monoclinic ZrO2 in P21/c, interstitial C, charge +2 / r2SCAN / Bader atomic charge at a single O site (distance to defect centre: 3.3 Å): -1.35 e / Zr Bader charge (mean of 2 atoms, 3.3 Å from defect centre): 2.66 e / Bader atomic charge at a single O site (distance to defect centre: 3.4 Å): -1.36 e / Bader atomic charge at a single O site (distance to defect centre: 4.2 Å): -1.34 e / Bader atomic charge at a single O site (distance to defect centre: 4.4 Å): -1.33 e
InGaZnO₄ (amorphous, bare surface), surface O atom (bonded to Ga, Zn and In, and to Ga of the adsorbate; 1.7 Å below the adsorbate-free surface's top heavy atom) beside intact adsorbed GaCl3, adsorbed at a surface density of 0.86 × 10¹⁴ per cm² / r²SCAN on r²SCAN+rVV10 geometries (remark: one small patch, and a learned potential made the glass; partly dissociated, with a bond stretched by over 18%) / ground-state QTAIM charge of O: -1.29 e / Bader atomic charge q(O) in the core-hole final state, hole charge counted: -0.81 e
monoclinic HfO₂ in P2₁/c, Nb-on-Hf substitution (Nb_Hf), q = +1 / r2SCAN / Bader atomic charge at a single O site (distance to defect centre: 1.9 Å): -1.22 e / Bader atomic charge at a single O site (distance to defect centre: 2.0 Å): -1.23 e / O Bader charge averaged over 2 atoms of the type with the lower signed value among 2 types 2.1 Å from the defect center: -1.31 e / Bader charge of one O atom 2.1 Å from the defect center (higher value of the 2 types at that distance): -1.25 e / O Bader charge (mean of 2 atoms, 2.2 Å from defect centre): -1.33 e / Bader atomic charge at a single Hf site (distance to defect centre: 3.3 Å): 2.65 e
alpha-quartz SiO₂, S–Mg complex (S_O–Mg_Si), charge -2, atom: O with 1 Si at 1.56 Å and 1 Mg at 1.89 Å, 1.9 Å from the defect / r2SCAN / O Bader charge q (ground state): -1.58 e / change in O Bader charge relative to the perfect crystal: 0.04 e
bare CoSi2(111), ending in a Si-Co-Si trilayer, O atom (bonded to C; one of 4 alike) of intact adsorbed W(CO)6, coverage 0.91 per nm² / r²SCAN on r²SCAN+rVV10 geometries (remark: partly dissociated, with a bond stretched by over 18%; at best metastable, as a reacted form is lower) / ground-state QTAIM charge of O: -1.14 e / Bader atomic charge q(O) in the core-hole final state, hole charge counted: -0.73 e / adsorbate's uptake of Bader electrons in response to core ionisation (overstates the charge transfer): 0.82 / full span of initial-state O 1s XPS shifts within the set of like atoms (highest − lowest): 0.52 eV
Al₂O₃ (amorphous, bare surface), surface O atom (bonded to 2 Al; 0.9 Å below the surface's top heavy atom) / r²SCAN on r²SCAN+rVV10 geometries (remark: one small patch, and a learned potential made the glass) / ground-state QTAIM charge of O: -1.62 e / Bader atomic charge q(O) in the core-hole final state, hole charge counted: -0.88 e
wurtzite ZnO in P63mc, Au on Zn's site, charge -1 / r2SCAN / O Bader charge (mean of 2 atoms, 2.1 Å from defect centre): -1.15 e / O Bader charge (mean of 2 atoms, 2.7 Å from defect centre): -1.25 e / Bader atomic charge at a single Zn site (distance to defect centre: 2.7 Å): 1.27 e / Zn Bader charge (mean of 3 atoms, 2.8 Å from defect centre): 1.27 e / Bader atomic charge at a single O site (distance to defect centre: 3.0 Å): -1.26 e / Bader atomic charge at a single O site (distance to defect centre: 3.1 Å): -1.27 e
pristine NiAl(110), O atom (bonded to 2 Al and Ni of the surface) of reacted CO2 (split into O (on Al and Ni) and CO (on Ni)), adsorbed at a surface density of 1.08 × 10¹⁴ per cm² / r²SCAN on r²SCAN+rVV10 geometries (remark: other products may be lower) / ground-state QTAIM charge of O: -1.51 e / Bader atomic charge q(O) in the core-hole final state, hole charge counted: -0.95 e / adsorbate's uptake of Bader electrons in response to core ionisation (overstates the charge transfer): 0.48
pristine cobalt (0001) substrate, O atom (in CH3O2S; bonded to S, and to Co of the surface) of reacted MeSO3H (split into CH3O2S (on Co) and OH (on Co)), adsorbed at a surface density of 1.19 × 10¹⁴ per cm² / r²SCAN on r²SCAN+rVV10 geometries (remark: other products may be lower) / ground-state QTAIM charge of O: -1.28 e / Bader atomic charge q(O) in the core-hole final state, hole charge counted: -0.79 e / adsorbate's uptake of Bader electrons in response to core ionisation (overstates the charge transfer): 0.61
gaseous acetylacetone (enol) (Hacac), O atom (bonded to C; accepting an H bond from O), single molecule in vacuum / r²SCAN on r²SCAN+rVV10 geometries / ground-state QTAIM charge of O: -1.18 e / Bader atomic charge q(O) in the core-hole final state, hole charge counted: -0.69 e
amorphous Al2O3 between TiN(001) electrodes with 5.2 more O per nm², O atom (bonded to 2 Al at 1.83 to 1.91 Å and 1 Y at 2.26 Å; bonded to the added Y; 4.2 Å into the amorphous Al2O3 from the electrode's outer plane) at Y on Al's site (3.6 Å into the amorphous Al2O3 from the electrode's outer plane) in a stack / r2SCAN (remark: one small model of the interface; the stack has a lower, rebuilt form; includes a wider rearrangement of the stack; atoms move off their sites) / ground-state QTAIM charge of O: -1.62 e / electron gain on the core-hole atom in bands within about 1 eV of the Fermi level: 0.00
pristine molybdenum (110) substrate, O atom (bonded to Ru) of intact adsorbed RuO4, adsorbed at a surface density of 0.89 × 10¹⁴ per cm² / r²SCAN on r²SCAN+rVV10 geometries (remark: partly dissociated, with a bond stretched by over 18%; at best metastable, as a reacted form is lower; a charge-transfer final state, so the main line may lie higher) / Bader atomic charge q(O) in the core-hole final state, hole charge counted: -0.52 e / adsorbate's uptake of Bader electrons in response to core ionisation (overstates the charge transfer): 0.95